DFT (r2SCAN) run on CsRb4I5 [Immm] finished: heat of formation = -1.86 eV atom⁻¹